r2SCAN+rVV10 run on PdAlTe2 (space group R3m) finished: ω_p = 3.28 eV, square root of the mean-square Fermi velocity = 5.00 ×10⁵ m/s, figure of merit ρ_0λ = 23.9 ×10⁻¹⁶ Ω m², min. plasma freq. = 2.01 eV, ħω_p (max) = 3.76 eV, resistivity scaling figure of merit ρλ for the best axis = 18.8 ×10⁻¹⁶ Ω m²